Relaxed structures from a DFT study of Ga on Si's site at the perfect screw dislocation in Si (Fd-3m)

They can include metastable forms and reference structures, such as a clean host or a free molecule. Learned potentials proposed many of the starting structures, and made any amorphous part.

The defect in the dipole's cell (GaSi575, charge -1), relaxed in r2SCAN:
576
Lattice="20.3435 -18.8596 1.9249 19.8426 18.8596 -1.9245 0 0 15.3992" pbc="T T T"
Si 28.89 9.814 -0.959
Si 13.283 8.965 -0.686
Si 26.655 9.073 -0.737
Si 13.279 6.61 -0.623
Si 24.411 13.009 -0.575
Si 17.763 5.876 -0.459
Si 24.434 5.934 -0.539
Si 19.972 9.04 -0.492
Si 15.503 9.773 -0.55
Si 22.194 9.846 -0.535
Si 15.502 12.131 -0.517
Si 22.187 12.204 -0.484
Si 19.982 6.683 -0.449
Si 17.72 12.934 -0.443
Si 17.792 3.522 -0.319
Si 17.699 15.29 -0.313
Si 19.91 16.106 -0.291
Si 15.735 0.363 -0.027
Si 39.06 0.387 0.008
Si 19.849 18.458 -0.046
Si 13.57 -0.453 0.05
Si 5.595 0.442 0.08
Si 28.794 0.537 0.272
Si 24.651 -3.495 0.408
Si 13.505 -2.812 0.36
Si 5.486 2.786 0.359
Si 34.521 3.47 0.385
Si 32.302 2.65 0.508
Si 11.319 -3.702 0.643
Si 26.869 -2.679 0.566
Si 7.718 3.509 0.609
Si 11.307 -6.021 0.717
Si 7.71 5.884 0.706
Si 29.145 -6.678 0.843
Si 30.015 6.669 0.843
Si 30.022 9.027 0.917
Si 9.055 -6.687 1.041
Si 9.925 9.015 0.976
Si 9.926 6.652 1.053
Si 31.358 -5.901 1.187
Si 27.749 3.679 1.237
Si 27.764 5.998 1.164
Si 12.161 9.761 1.195
Si 25.546 9.848 1.238
Si 31.346 -3.526 1.285
Si 14.41 5.845 1.349
Si 25.544 12.212 1.3
Si 6.763 -2.665 1.378
Si 12.204 2.677 1.352
Si 16.632 6.645 1.441
Si 23.325 6.707 1.405
Si 16.625 9.002 1.392
Si 23.317 9.064 1.372
Si 18.846 9.807 1.433
Si 14.378 12.913 1.395
Si 4.544 -3.487 1.5
Si 33.579 -2.803 1.531
Si 25.557 2.795 1.512
Si 14.425 3.486 1.494
Si 21.105 5.903 1.482
Si 18.837 12.163 1.476
Si 21.055 12.969 1.465
Si 10.285 -0.55 1.603
Si 18.918 2.736 1.639
Si 21.13 3.546 1.616
Si 21.027 15.323 1.605
Si 33.473 -0.458 1.806
Si 25.499 0.456 1.834
Si 23.344 -0.37 1.903
Si 2.196 0.417 1.906
Si 12.404 0.353 1.884
Si 18.991 0.385 1.907
Si 35.696 0.359 1.907
Si 16.784 -0.43 1.956
Si 6.675 -0.34 2.027
Si 19.156 -16.121 2.178
Si 21.367 -15.305 2.201
Si 21.293 -3.532 2.215
Si 16.834 -2.783 2.188
Si 21.347 -12.95 2.333
Si 19.092 -6.697 2.339
Si 14.622 -3.588 2.29
Si 23.505 -2.713 2.272
Si 35.652 2.703 2.261
Si 4.36 3.576 2.285
Si 16.881 -12.219 2.371
Si 23.566 -12.147 2.409
Si 16.876 -9.86 2.422
Si 23.566 -9.789 2.443
Si 19.098 -9.055 2.382
Si 14.633 -5.943 2.42
Si 21.31 -5.889 2.353
Si 14.657 -13.025 2.46
Si 25.794 -6.625 2.523
Si 10.154 -2.774 2.511
Si 12.414 -9.09 2.62
Si 25.786 -8.98 2.581
Si 12.418 -6.742 2.628
Si 28.031 -3.499 2.616
Si 31.155 3.495 2.551
Si 28.035 -5.864 2.704
Si 8.813 2.867 2.656
Si 31.16 5.854 2.693
Si 28.833 0.562 2.759
Si 8.71 0.561 2.931
Si 28.892 9.826 2.897
Si 7.934 -5.868 3.034
Si 11.059 5.849 3.046
Si 32.505 -6.747 3.112
Si 28.92 2.855 3.064
Si 26.662 9.068 3.141
Si 7.946 -3.499 3.153
Si 30.244 -2.771 3.231
Si 11.061 3.482 3.184
Si 13.284 6.635 3.233
Si 26.662 6.71 3.151
Si 13.276 8.997 3.17
Si 24.439 5.926 3.327
Si 15.503 9.781 3.301
Si 22.191 9.839 3.312
Si 15.495 12.138 3.332
Si 24.408 12.998 3.263
Si 34.709 -3.59 3.449
Si 17.758 5.869 3.389
Si 19.978 6.677 3.397
Si 19.97 9.033 3.355
Si 22.186 12.196 3.362
Si 17.715 12.942 3.409
Si 3.393 -2.718 3.482
Si 15.565 2.698 3.476
Si 17.782 3.512 3.526
Si 24.462 3.571 3.452
Si 17.691 15.298 3.541
Si 36.922 -2.785 3.552
Si 22.25 2.765 3.562
Si 19.903 16.109 3.564
Ga 26.793 -0.344 3.724
Si 3.241 -0.377 3.821
Si 36.872 -0.431 3.782
Si 15.607 0.355 3.83
Si 22.305 0.414 3.829
Si 39.079 0.385 3.834
Si 19.831 18.459 3.829
Si 13.381 -0.46 3.931
Si 20.113 -0.399 3.86
Si 5.406 0.437 3.899
Si 32.512 0.351 3.859
Si 22.494 -16.093 4.1
Si 18.027 -15.346 4.137
Si 17.958 -3.566 4.128
Si 20.169 -2.751 4.108
Si 30.389 -0.539 4.109
Si 13.491 -2.804 4.209
Si 5.472 2.795 4.21
Si 34.515 3.486 4.249
Si 18.005 -12.99 4.275
Si 24.687 -12.93 4.337
Si 20.224 -12.182 4.267
Si 20.218 -9.826 4.309
Si 15.759 -6.724 4.332
Si 22.436 -6.665 4.302
Si 17.977 -5.921 4.258
Si 24.658 -3.498 4.259
Si 13.543 -12.235 4.432
Si 15.76 -9.08 4.363
Si 22.439 -9.022 4.353
Si 24.653 -5.855 4.402
Si 26.871 -2.693 4.415
Si 32.295 2.678 4.382
Si 26.91 -12.149 4.509
Si 13.543 -9.884 4.498
Si 26.911 -9.794 4.523
Si 11.259 -3.528 4.457
Si 7.657 3.685 4.496
Si 11.266 -5.902 4.553
Si 7.67 6.004 4.572
Si 29.146 -6.685 4.7
Si 30.017 6.649 4.683
Si 29.141 -9.043 4.771
Si 9.929 9.024 4.828
Si 30.019 9.012 4.762
Si 9.05 -6.67 4.9
Si 9.923 6.666 4.898
Si 31.398 -6.02 5.023
Si 27.802 5.87 5.026
Si 31.41 -3.699 5.094
Si 27.806 3.491 5.111
Si 12.158 9.777 5.072
Si 25.531 9.871 5.085
Si 6.772 -2.697 5.198
Si 12.214 2.648 5.229
Si 14.409 5.832 5.196
Si 16.626 9 5.239
Si 23.311 9.067 5.223
Si 25.53 12.224 5.153
Si 4.55 -3.504 5.337
Si 14.434 3.469 5.347
Si 21.097 5.906 5.332
Si 16.632 6.641 5.291
Si 23.315 6.71 5.254
Si 18.848 9.806 5.281
Si 18.841 12.164 5.322
Si 14.381 12.914 5.255
Si 21.062 12.973 5.312
Si 33.596 -2.812 5.381
Si 25.57 2.778 5.39
Si 21.038 15.329 5.45
Si 8.69 0.531 5.452
Si 18.909 2.736 5.485
Si 21.121 3.551 5.461
Si 33.67 -0.454 5.692
Si 6.571 -0.373 5.732
Si 18.972 0.384 5.73
Si 25.682 0.44 5.682
Si 16.782 -0.434 5.758
Si 23.469 -0.364 5.774
Si 2.195 0.415 5.805
Si 35.833 0.361 5.77
Si 12.301 0.322 5.877
Si 19.163 -16.125 6.023
Si 21.375 -15.315 6.047
Si 16.827 -2.785 6.027
Si 14.617 -3.594 6.135
Si 21.297 -3.527 6.067
Si 23.512 -2.711 6.116
Si 35.674 2.702 6.104
Si 4.357 3.574 6.141
Si 21.352 -12.958 6.181
Si 16.882 -12.212 6.225
Si 19.099 -9.05 6.234
Si 19.095 -6.693 6.194
Si 21.314 -5.885 6.203
Si 14.661 -13.015 6.321
Si 23.571 -12.155 6.259
Si 16.878 -9.854 6.275
Si 23.565 -9.8 6.292
Si 14.632 -5.949 6.26
Si 12.407 -9.091 6.442
Si 25.791 -9.017 6.426
Si 12.409 -6.734 6.43
Si 25.786 -6.657 6.363
Si 28.007 -3.531 6.42
Si 8.822 2.753 6.362
Si 31.119 3.476 6.427
Si 10.164 -2.884 6.503
Si 31.132 5.846 6.549
Si 28.016 -5.886 6.567
Si 30.347 -0.579 6.636
Si 28.889 9.813 6.741
Si 10.266 -0.579 6.78
Si 7.917 -5.864 6.892
Si 30.25 -2.887 6.932
Si 11.042 5.844 6.889
Si 32.502 -6.728 7.009
Si 7.916 -3.499 7.032
Si 11.03 3.476 7.006
Si 26.652 6.72 6.952
Si 13.284 8.965 7.013
Si 26.655 9.07 6.962
Si 28.908 2.748 7.063
Si 13.279 6.609 7.076
Si 15.503 9.772 7.15
Si 24.411 13.009 7.124
Si 17.763 5.876 7.241
Si 24.432 5.936 7.174
Si 19.982 6.683 7.25
Si 19.972 9.04 7.208
Si 22.194 9.847 7.164
Si 15.502 12.13 7.182
Si 22.187 12.205 7.215
Si 34.708 -3.592 7.305
Si 3.413 -2.72 7.324
Si 15.582 2.705 7.334
Si 24.448 3.585 7.297
Si 17.721 12.934 7.257
Si 36.918 -2.783 7.414
Si 22.239 2.766 7.403
Si 17.792 3.522 7.38
Si 17.7 15.289 7.387
Si 19.911 16.106 7.408
Si 32.384 0.317 7.554
Si 22.279 0.411 7.637
Si 13.57 -0.454 7.749
Si 3.371 -0.376 7.679
Si 20.076 -0.401 7.692
Si 26.647 -0.369 7.718
Si 36.877 -0.433 7.683
Si 15.735 0.363 7.671
Si 39.064 0.387 7.71
Si 19.852 18.458 7.655
Si 5.596 0.441 7.78
Si 22.488 -16.091 7.961
Si 18.04 -15.338 7.982
Si 17.945 -3.564 7.975
Si 20.156 -2.753 7.953
Si 28.774 0.525 7.977
Si 18.013 -12.984 8.123
Si 20.231 -12.178 8.113
Si 17.966 -5.921 8.107
Si 24.647 -3.502 8.1
Si 13.504 -2.813 8.059
Si 5.486 2.785 8.059
Si 34.521 3.468 8.085
Si 24.689 -12.93 8.196
Si 20.224 -9.823 8.157
Si 15.75 -9.083 8.215
Si 22.444 -9.018 8.201
Si 15.747 -6.725 8.183
Si 22.439 -6.661 8.152
Si 24.662 -5.861 8.247
Si 26.87 -2.696 8.245
Si 32.302 2.644 8.203
Si 13.522 -12.233 8.285
Si 13.523 -9.868 8.347
Si 11.319 -3.703 8.342
Si 7.718 3.508 8.309
Si 26.905 -12.13 8.408
Si 26.908 -9.78 8.402
Si 11.306 -6.022 8.417
Si 7.711 5.882 8.406
Si 30.012 6.666 8.541
Si 29.146 -9.043 8.629
Si 29.146 -6.683 8.552
Si 30.02 9.025 8.617
Si 9.054 -6.688 8.741
Si 9.927 9.011 8.679
Si 9.927 6.648 8.755
Si 31.359 -5.903 8.888
Si 27.748 3.679 8.934
Si 27.76 5.999 8.864
Si 12.162 9.76 8.895
Si 25.545 9.849 8.936
Si 31.349 -3.527 8.977
Si 14.409 5.844 9.048
Si 25.544 12.213 8.998
Si 6.763 -2.665 9.077
Si 12.204 2.676 9.05
Si 16.632 6.645 9.14
Si 23.32 6.716 9.107
Si 16.625 9.002 9.091
Si 23.315 9.071 9.075
Si 18.846 9.807 9.132
Si 14.379 12.913 9.095
Si 4.544 -3.487 9.199
Si 33.581 -2.804 9.23
Si 25.561 2.792 9.225
Si 14.424 3.486 9.193
Si 21.103 5.905 9.183
Si 18.837 12.163 9.176
Si 21.055 12.971 9.164
Si 10.284 -0.551 9.301
Si 18.915 2.736 9.34
Si 21.127 3.547 9.315
Si 21.027 15.324 9.304
Si 33.47 -0.458 9.502
Si 23.334 -0.38 9.62
Si 2.198 0.417 9.606
Si 12.403 0.352 9.582
Si 18.983 0.385 9.608
Si 25.501 0.432 9.555
Si 35.696 0.358 9.606
Si 16.777 -0.431 9.657
Si 6.675 -0.34 9.727
Si 19.158 -16.121 9.878
Si 21.368 -15.304 9.901
Si 21.281 -3.537 9.912
Si 16.832 -2.785 9.887
Si 21.348 -12.949 10.033
Si 19.09 -6.699 10.039
Si 14.62 -3.59 9.99
Si 23.492 -2.722 9.96
Si 35.654 2.703 9.96
Si 4.361 3.576 9.985
Si 16.879 -12.221 10.071
Si 23.566 -12.146 10.109
Si 16.875 -9.862 10.122
Si 23.566 -9.788 10.143
Si 19.096 -9.056 10.081
Si 14.631 -5.945 10.119
Si 21.308 -5.892 10.052
Si 14.656 -13.028 10.16
Si 25.791 -6.626 10.22
Si 10.154 -2.775 10.21
Si 31.151 3.477 10.249
Si 12.412 -9.093 10.32
Si 25.786 -8.982 10.282
Si 12.416 -6.744 10.328
Si 28.035 -3.494 10.292
Si 28.029 -5.863 10.41
Si 8.813 2.866 10.356
Si 31.149 5.843 10.39
Si 28.801 0.556 10.499
Si 8.71 0.56 10.631
Si 28.891 9.827 10.597
Si 7.934 -5.868 10.733
Si 11.06 5.845 10.746
Si 32.507 -6.748 10.812
Si 28.902 2.863 10.775
Si 26.661 9.072 10.84
Si 7.946 -3.499 10.853
Si 30.248 -2.775 10.925
Si 11.062 3.479 10.884
Si 13.284 6.634 10.933
Si 26.66 6.716 10.85
Si 13.277 8.996 10.87
Si 24.436 5.933 11.025
Si 15.504 9.781 11
Si 22.189 9.845 11.012
Si 15.496 12.137 11.032
Si 24.408 13 10.963
Si 34.709 -3.59 11.149
Si 17.755 5.869 11.088
Si 19.975 6.678 11.097
Si 19.969 9.035 11.055
Si 22.184 12.201 11.063
Si 17.715 12.942 11.108
Si 3.394 -2.717 11.182
Si 15.563 2.697 11.175
Si 17.779 3.513 11.226
Si 24.456 3.577 11.151
Si 17.691 15.298 11.241
Si 36.922 -2.785 11.252
Si 22.245 2.768 11.262
Si 19.903 16.109 11.263
Si 26.768 -0.337 11.42
Si 3.242 -0.377 11.521
Si 36.872 -0.431 11.481
Si 15.599 0.355 11.529
Si 22.292 0.416 11.534
Si 39.079 0.385 11.533
Si 19.83 18.459 11.528
Si 13.376 -0.461 11.63
Si 20.101 -0.4 11.56
Si 5.407 0.437 11.599
Si 32.497 0.354 11.551
Si 22.495 -16.092 11.8
Si 18.029 -15.345 11.836
Si 17.953 -3.568 11.828
Si 20.164 -2.752 11.808
Si 30.378 -0.551 11.828
Si 13.489 -2.805 11.908
Si 5.473 2.795 11.91
Si 34.517 3.486 11.947
Si 18.006 -12.988 11.975
Si 24.688 -12.93 12.036
Si 20.226 -12.179 11.967
Si 20.221 -9.821 12.009
Si 15.756 -6.727 12.032
Si 22.44 -6.655 12.002
Si 17.974 -5.923 11.958
Si 24.638 -3.482 11.95
Si 13.536 -12.244 12.131
Si 15.756 -9.084 12.063
Si 22.444 -9.014 12.053
Si 24.663 -5.846 12.101
Si 26.859 -2.663 12.074
Si 32.295 2.679 12.084
Si 26.911 -12.149 12.209
Si 13.538 -9.891 12.198
Si 26.911 -9.794 12.224
Si 11.258 -3.528 12.157
Si 7.658 3.685 12.195
Si 11.265 -5.902 12.253
Si 7.67 6.003 12.271
Si 29.146 -6.683 12.401
Si 30.018 6.65 12.383
Si 29.141 -9.043 12.472
Si 9.931 9.021 12.525
Si 30.019 9.013 12.46
Si 9.05 -6.67 12.599
Si 9.924 6.664 12.597
Si 31.399 -6.021 12.723
Si 27.801 5.885 12.727
Si 31.407 -3.701 12.796
Si 27.809 3.511 12.82
Si 12.159 9.776 12.771
Si 25.53 9.873 12.785
Si 6.772 -2.696 12.898
Si 12.214 2.647 12.929
Si 14.409 5.832 12.896
Si 16.626 9 12.94
Si 23.31 9.072 12.921
Si 25.53 12.226 12.852
Si 4.551 -3.503 13.036
Si 14.433 3.469 13.048
Si 21.096 5.908 13.03
Si 16.631 6.641 12.991
Si 23.312 6.717 12.951
Si 18.848 9.807 12.981
Si 18.841 12.164 13.022
Si 14.381 12.914 12.954
Si 21.061 12.974 13.013
Si 33.594 -2.812 13.079
Si 25.578 2.787 13.078
Si 8.69 0.531 13.153
Si 18.906 2.737 13.183
Si 21.118 3.552 13.162
Si 21.038 15.331 13.15
Si 33.66 -0.452 13.388
Si 6.572 -0.372 13.432
Si 18.96 0.384 13.428
Si 25.699 0.443 13.365
Si 16.773 -0.435 13.456
Si 23.468 -0.367 13.463
Si 2.195 0.416 13.504
Si 35.826 0.361 13.465
Si 12.3 0.322 13.578
Si 19.164 -16.124 13.723
Si 21.376 -15.313 13.747
Si 16.825 -2.785 13.728
Si 14.615 -3.595 13.835
Si 21.294 -3.525 13.768
Si 23.51 -2.71 13.823
Si 35.673 2.702 13.803
Si 4.357 3.575 13.84
Si 21.353 -12.957 13.88
Si 16.881 -12.212 13.924
Si 19.1 -9.048 13.934
Si 19.096 -6.691 13.893
Si 21.316 -5.882 13.905
Si 14.66 -13.016 14.021
Si 23.572 -12.152 13.959
Si 16.878 -9.854 13.975
Si 23.566 -9.796 13.992
Si 14.631 -5.949 13.96
Si 12.406 -9.091 14.142
Si 25.793 -9.012 14.126
Si 12.408 -6.733 14.13
Si 25.787 -6.649 14.065
Si 28.001 -3.494 14.127
Si 8.822 2.754 14.062
Si 31.122 3.482 14.127
Si 10.164 -2.884 14.204
Si 31.135 5.85 14.249
Si 28.012 -5.863 14.254
Si 30.357 -0.577 14.342
Si 10.266 -0.578 14.482
Si 7.917 -5.863 14.592
Si 30.254 -2.882 14.636
Si 11.042 5.844 14.589
Si 32.501 -6.728 14.709
Si 7.916 -3.498 14.732
Si 11.03 3.477 14.707
Si 26.652 6.725 14.654
Si 28.914 2.757 14.762
Si 34.706 -3.591 15.005
Si 3.413 -2.719 15.024
Si 15.582 2.706 15.034
Si 24.448 3.585 14.992
Si 36.916 -2.783 15.112
Si 22.239 2.766 15.1
Si 32.389 0.323 15.259
Si 22.276 0.411 15.333
Si 3.37 -0.376 15.378
Si 20.073 -0.401 15.379
Si 26.661 -0.354 15.411
Si 36.871 -0.433 15.379
Si 22.488 -16.091 15.661
Si 18.039 -15.338 15.681
Si 17.947 -3.563 15.675
Si 20.159 -2.751 15.656
Si 18.013 -12.984 15.822
Si 20.231 -12.177 15.812
Si 17.967 -5.919 15.807
Si 24.689 -12.929 15.896
Si 20.225 -9.821 15.857
Si 15.752 -9.081 15.914
Si 22.445 -9.015 15.901
Si 15.748 -6.724 15.883
Si 22.442 -6.658 15.853
Si 24.665 -5.855 15.95
Si 13.524 -12.23 15.984
Si 13.524 -9.865 16.046
Si 26.905 -12.129 16.107
Si 26.909 -9.778 16.1
Si 29.147 -9.039 16.319
